Computed values

CHGNet 0.3.0 (machine-learned potential) gives tetragonal WNi (P4/mmm) (-0.8% (001) biaxial strain) a strain-induced change in total energy of 1.083 meV atom⁻¹ and a mean in-plane stress σ$_∥$ (positive = tensile) of -1.555 GPa.